## AgPd14Ti (P4/mmm)
r2SCAN results
average partial charge on titanium by Bader partitioning: 1.62 e
average partial charge on palladium by Bader partitioning: -0.13 e
average partial charge on silver by Bader partitioning: 0.16 e

## LaUPu2O8 (Pmmm)
r2SCAN+U results
main component V_zz of the EFG tensor at La: 1.54 ×10²¹ V/m²
EFG asymmetry parameter η at the La site: 0.68
La NQCC (absolute value): 7.69 MHz
position of the highest-frequency peak in the lanthanum NQR spectrum: 1.57 MHz

## CaAs2O6 (C2/c)
HSE06 results
calculated bandgap energy: 4.89 eV

## HfTe2 (P63mc)
r2SCAN+rVV10 results
imaginary part of the interband dielectric function at 0.5 eV: 0.02
imaginary part of the interband dielectric function at 0.75 eV: 0.15
imaginary part of the interband dielectric function at 1 eV: 6.7
imaginary part of the interband dielectric function at 1.25 eV: 12
imaginary part of the interband dielectric function at 1.5 eV: 28
imaginary part of the interband dielectric function at 2 eV: 11

## C12H18N8O2 (P-1)
r2SCAN+rVV10 results
electron DOS effective mass: 7.7 m0
electron effective density of states (Nc) at 300 K: 5.3e+20 cm^-3
energy separation between the two lowest conduction bands: 0.00 eV
effective mass of holes: 8.1 m0
density of states effective mass of holes: 9.5 m0
valence band effective density of states N_v at 300 K: 7.3e+20 cm^-3

## Al4ZnPd3Y2 (P-4m2)
r2SCAN results
3p orbital population per Al atom (occupied states): 2.4
occupied Al 3p band center relative to the Fermi level: -2.80 eV

## TiZr3S8 (R-3m)
r2SCAN+rVV10 shifted to the HSE06 gap results
calculated offset of the absorption onset above the band gap: 0.36 eV
direct absorption edge (α = 10 μm⁻¹): 2.17 eV
589 nm absorption coefficient due to k-conserving transitions: 7.9 per μm
ideal solar cell efficiency for a 0.5 μm thick absorber with direct absorption only: 23.9 %

## LaYAgAl (P4mm)
r2SCAN results
average volume per atom: 25.6 Å³/atom

## C14H14N4O6 (P-1)
r2SCAN+rVV10 results
m_e*: 4.60 m0

## KBS4O14 (Cc)
HSE06 results
calculated smallest valence-to-conduction band separation at the same k-point: 7.88 eV
calculated energy gap including spin-orbit interaction: 7.86 eV

## AlIr6Sc5 (Immm), 193Ir nuclear gamma resonance (NGR) spectrum
r2SCAN results
mean IS (vs. metallic Ir): 0.71 mm/s

## CoHfSi2 (Immm)
r2SCAN results
imaginary part of the interband dielectric function at 0.5 eV: 62
imaginary part of the interband dielectric function at 0.75 eV: 39
imaginary part of the interband dielectric function at 1 eV: 37
imaginary part of the interband dielectric function at 1.25 eV: 25
imaginary part of the interband dielectric function at 1.5 eV: 17
imaginary part of the interband dielectric function at 2 eV: 17

## In3Rh (Cmcm)
r2SCAN results
R(450 nm): 58 %
R(550 nm): 54 %
R(633 nm): 53 %
R(650 nm): 54 %

## IrNi3Mo6N2 (P21)
r2SCAN results
density of electronic states at ε_F: 0.62 per eV per atom

## CdK2Br3Cl (Immm)
r2SCAN+rVV10 results
electron effective mass along b: 0.37 m0
electron effective mass along [100]: 0.41 m0
effective mass of electrons along the crystallographic c axis: 0.89 m0

## La2Ni4InGa (P-3m1)
r2SCAN results
perceptual lightness L*: 79
CIELAB a*: -1
CIELAB yellow-blue coordinate b*: 8
C* value in CIELAB color space: 8